First-principles data

| Compound | Symmetry | Case | lab value | Method | Calculated bandgap [eV] |
|---|---|---|---|---|---|
| Sr2OCl2 | Cmmm | on the lattice of Sr2OBr2 | - | HSE06@PBE | 4.87 |
| Ta2NbN3 | P-62m | at 4 GPa | - | r2SCAN | 0.00 |
| MoZrO5 | I4mm, no. 107 | - | - | PBE | 0.77 |
| ZrO2 | P42/nmc | at 5 GPa | ZrO2 (tetragonal, P42/nmc) at ambient pressure: band gap 5.8 eV | HSE06@PBE | 6.11 |